Calculated properties

[DFT-PBEsol] tetragonal Li2EuGeS4 [I-42m, #121], (1 0 0)-oriented surface, 6.5 Å slab: mean distance to the nearest neighbour = 2.342 Å, distance between the film's outermost nuclei = 6.090 Å, shortest distance between two atoms = 2.196 Å
[GLLB-SC] Sn3Si2GeN8 [Cm]: mean electron effective mass = 0.25 electron masses
[MACE-MPA-0 (machine-learned potential)] MgCd2SSe2 [Cm], Te substituting for Se (site 4 of 4), 1 in 12: substitution energy = 0.62 eV
[DFT-HSE06] rhombohedral Cd3ZnS3Te [R3m, #160], (11-20)-oriented surface, 8.3 Å slab: electron affinity = 4.20 eV
[DFT (LDA)] HfTi2SiO8 [Cmm2], (010) surface, 9.7 Å film: electron affinity = 6.09 eV
[DFT-r2SCAN] Y6RhZn5 [Cmmm]: density of states within about 0.4 eV of the Fermi level = 0.610 states/eV per atom
[MEAM (force field)] monoclinic MnCo3Ni6 [P21/m, #11]: shear modulus (Hill average) = 85.03 GPa, Young's modulus (Hill average) = 222.5 GPa, highest zone-centre vibration of the computed cell = 308.2 cm⁻¹, Poisson's ratio (Hill average) = 0.308, longitudinal speed of sound in a polycrystal = 5.933 km/s, transverse speed of sound in a polycrystal = 3.124 km/s
[DFT-r2SCAN] L12 FePd3, (3 1 1)-oriented surface, 4.6 Å slab: mean distance to the nearest neighbour = 2.451 Å, distance between the film's outermost nuclei = 3.207 Å, shortest distance between two atoms = 2.381 Å
[HSEsol] GaAl4N5 [I-4], (100) surface, 7.0 Å film: ionization potential = 6.50 eV
[DFT-r2SCAN] Ti3Al [I4/mmm], (100) surface, 5.9 Å film: density of states within about 0.2 eV of the Fermi level = 1.236 states/eV per atom
[r2SCAN+rVV10] rhombohedral GeSe [R-3m, #166], 2D slab, 4 layers thick: mean electron effective mass = 0.26 electron masses
[DFT-HSE06] orthorhombic LaLuO3, Hf on the Lu site (Hf_Lu), 1-in-8 replacement: calculated widest gap near the Fermi level = 4.982 eV, calculated gap between filled and empty levels = 1.094 eV, net spin moment of the cell = 1 μB, largest spin moment on one atom = 0.272 μB [experiment: undoped LaLuO3 (perovskite, Pnma): optical gap 5.6 eV]